First-principles data

r2SCAN predicts that Pd6Ag5Bi (space group Cmmm) has a computed band gap E_g of 0.00 eV.
r2SCAN gives pyrite-type OsTe2 a rigidity modulus of 98.2 GPa, a modulus of elasticity of 239 GPa, a ν of 0.22, a ρ of 11.1 g/cc, a bulk modulus of 140 GPa and an elastic anisotropy index Aᵁ of 0.17.
r²SCAN+rVV10 gives La6Ge2PS3 (space group C2/m) a 5d-projected local density of states at the Fermi level per eV per lanthanum atom of 0.30, a 4f-projected local density of states at the Fermi level per eV per lanthanum atom of 0.043, a 4s-projected local density of states at the Fermi level per eV per germanium atom of 0.001, a 4p-projected local density of states at the Fermi level per eV per germanium atom of 0.15, a 3p-projected local density of states at the Fermi level per eV per phosphorus atom of 0.046 and a 3p-projected local density of states at the Fermi level per eV per sulfur atom of 0.038.
r2SCAN gives Mg2Rh3Ga5 (space group C2/c) a 4d-projected local density of states at the Fermi level per eV per rhodium atom of 0.48, a 4s-projected local density of states at the Fermi level per eV per gallium atom of 0.058 and a 4p-projected local density of states at the Fermi level per eV per gallium atom of 0.31.
r²SCAN+rVV10 predicts that ordered Cs1.5Rb0.5AgP (space group Pm) has a mean Bader effective charge Q_B of Cs of 0.69 e, a mean Bader effective charge Q_B of Rb of 0.74 e, a mean Bader effective charge Q_B of Ag of -0.20 e and a mean Bader effective charge Q_B of P of -1.21 e.
r2SCAN predicts that SrRhPt (space group Imma) has an electric field gradient (EFG) V_zz at strontium nuclei of -0.23 ×10²¹ V/m², an electric field gradient asymmetry η at the strontium nucleus of 0.58, a Sr quadrupolar coupling constant C_Q (absolute value) of 1.72 MHz, a Sr NQR frequency ν_NQR (highest line) of 0.279 MHz, an electric field gradient (EFG) V_zz at rhodium nuclei of -5.20 ×10²¹ V/m² and an electric field gradient asymmetry η at the rhodium nucleus of 0.22.
r²SCAN+rVV10 predicts that ordered LiIn0.5Ga0.5Te2 (space group I-4) has an average electron effective mass of 0.62 mₑ.
r2SCAN gives Nb2RhIrGe2 (space group Pm) an energy above the convex hull of 3 meV/atom, an E_coh of 6.23 eV atom⁻¹, a ρ of 9.81 g/cc and an E_form (SOC) of -0.694 eV atom⁻¹.
r²SCAN with spin–orbit coupling gives Fr2BiInI6 (space group Fm-3m) a VB spin splitting of 0.00 meV, a spin-splitting coefficient α_VB of 0.00 eV Å, a conduction-band spin splitting of 0.00 meV and a conduction-band spin-splitting coefficient α of 0.00 eV Å.
r2SCAN gives MAX-phase Zr2GaC an electronic density of states at the Fermi level N(E_F) of 0.30 per eV per atom.
r2SCAN predicts that La5AuGa4 (space group P4/mmm) has a gallium 4s occupation number per atom of 1.2, a mean energy of the filled gallium 4s states measured from the Fermi level of -5.92 eV, a gallium 4p occupation number per atom of 1.9 and a mean energy of the filled gallium 4p states measured from the Fermi level of -1.45 eV.
r2SCAN gives LiAcIrO5 (space group C2/c) a ⟨μ_spin(Ir)⟩ including induced moments of 2.7 μB.
r²SCAN+U gives NaCuGaF6 (space group C2/c) a copper site moment of 0.82 μB.
r2SCAN predicts that Nb14MoSn (space group P4/mmm) has an electronic density of states at the Fermi level N(E_F) of 1.12 per eV per atom.
r2SCAN gives Y6Fe2Ga (space group Immm) a magnetic moment per atom of 0.00 μB per atom.
r²SCAN+U gives CoF3 (space group C2) a B/G ratio of 1.02, a longitudinal elastic wave velocity (v_l) of 4.48 km s⁻¹, a S-wave velocity V_S of 2.92 km s⁻¹, a Debye sound velocity v_D of 3.20 km s⁻¹, a characteristic Debye temperature Θ of 425 K and an amorphous limit of the lattice thermal conductivity of 1.1 W/m·K.
r2SCAN gives Hf6NiIr5 (space group Immm) an imaginary part of the interband dielectric function at 3 eV of 12 and an imaginary part of the interband dielectric function at 5 eV of 14.
r2SCAN predicts that Zr2RhIrGe2 (space group Pmc21) has a L* of 75, a CIELAB a* (+ red, − green) of 3, a CIELAB b* of 2 and a colour coordinate C* (CIELAB) of 3.
r2SCAN gives AgSn4(PO4)6 (space group P-1) a band-gap shift per unit pressure of 44.9 meV/GPa, a computed band gap volume deformation potential of -2.91 eV, a computed change in the smallest direct energy gap per unit volumetric strain of -2.93 eV and a bulk modulus of 64.8 GPa.
r²SCAN+U predicts that Ba3Fe2RuO9 (space group P-3m1) has a ruthenium site moment of 1.06 μB.
r2SCAN gives Sc4SbSe2S (space group P2/m) a product of resistivity and electron mean free path along the least favourable axis of 26.0 ×10⁻¹⁶ Ω m².
r²SCAN+rVV10 predicts that C11H7ClN4O (space group P-1) has an energy above the convex hull of 342 meV/atom, an E_coh of 5.19 eV atom⁻¹ and a ρ of 1.63 g/cc.
r2SCAN gives MgPd2Zn2 (space group C2/m) a rigidity modulus of 26.3 GPa, a modulus of elasticity of 73.1 GPa, a ν of 0.39, a ρ of 8.29 g/cc, a bulk modulus of 112 GPa and an elastic anisotropy index Aᵁ of 21.
r2SCAN gives Mn6NiRh (space group P4/mmm) a rigidity modulus of 74.2 GPa, a modulus of elasticity of 183 GPa, a ν of 0.23, a ρ of 7.60 g/cc, a bulk modulus of 115 GPa and an elastic anisotropy index Aᵁ of 1.3.